Calculated properties

Formula	Symmetry	System	Theory	Remark	Result	measured
Sr4Al2C	I41/amd	-	AM05	-	density of electronic states g(E) within roughly 0.4 eV on either side of the Fermi level 0.914 states/eV per atom	-
carbon disulphide	Cmce, #64	-	r2SCAN+D3(BJ)	doubtful	hole conductivity effective mass (directional harmonic mean) 1.270 m_0	-
FeCo5Ga2	I4/mmm, #139	+2% strain applied along the [100] axis	r2SCAN-L	-	magnetic moment 1.2 μ_B/atom	-
Hf2RuPdP2	Ama2, #40	-	r2SCAN-L	-	m_e* 0.41 m_0	-
rocksalt nickel monoxide	-	ferromagnetic (111) sheets with alternating magnetization	GGA-PBEsol	-	calculated density 7.095 g/cm3; average nearest-neighbour interatomic distance 2.060 Å	NiO (bunsenite, Fm-3m): density = 6.898 g/cm³
BaCdCu4O6	Pmm2	-	PBEsol+U	-	theoretical bandgap energy 0.0 eV	-
Mg4ZnHgAs4	P3m1, #156	-	WC	-	median ħω of optical transitions 2.772 eV	-
Zn2InSn2	I4/mmm, #139	-	PET-OMAD-S (machine-learned potential)	-	min. optical phonon freq. at Γ (imag. as negative) 58.28 cm⁻¹	-
V3CrN4	R-3m, #166	-	SevenNet-l3i5 (machine-learned potential)	-	cell volume per atom 9 Å³ per atom	-
In5Ga3Te4Se4	P3m1, #156	-	rev-vdW-DF2	-	heat of formation -0.4 eV atom⁻¹	-
MgTi3Fe8	R3m, #160	-	MACE-MPA-0 (machine-learned potential)	-	second-order elastic constant C44 68.33 GPa; Poisson's ratio (Voigt–Reuss–Hill average) 0.289; polycrystalline longitudinal sound velocity 6.247 km/s; transverse elastic wave velocity in the polycrystal 3.404 km/s; θ_D from the mean sound velocity 479.2 K	-
Ag3PSe4	Pmn21	-	GGA-PBEsol	-	arithmetic mean of the Voigt and Reuss shear moduli 12.31 GPa; VRH-averaged elastic modulus E 34.01 GPa; Poisson's ratio (Voigt–Reuss–Hill average) 0.382; polycrystalline longitudinal sound velocity 3.283 km/s; transverse elastic wave velocity in the polycrystal 1.436 km/s	-
Cr5Sn	Cmmm, #65	-	r2SCAN meta-GGA	-	cell volume per atom 13 Å³ per atom	-
Ba4Zr3Se10	I4/mmm, #139	-	evGW@r2SCAN	-	theoretical bandgap energy 0.9 eV	-
Zn3CrO6	R3, #146	-	LDA+U	-	cell volume per atom 10 Å³ per atom	-
CuSnO2	C2/m, #12	-	LDA+U	-	maximum atom-resolved spin moment 0.000 μB	-